DFT results

crystal  space group  method  result
In7AlP8  F-43m  DD-r2SCANH with spin-orbit coupling  calculated band gap 1.85 eV
Ti₇Li₄O₁₆  Pnnm  r2SCAN+U  density 3.55 g/cm³; energy above competing phases 17 meV/atom